DFT results

- gas-phase reaction HfCp2Cl2 + cyclo[NHSiH2NHSiH2] → Hf(NHSiH2NHSiH2Cl)Cp2Cl, second reactant: a molecular model of a silazane ring of two Si; surface modeled: silicon nitride: ωB97X-D3(BJ) net atomic charge of Hf in the product from Hirshfeld population analysis 0.55 e, partial charge on the reaction-site silicon of the product (Hirshfeld) 0.38 e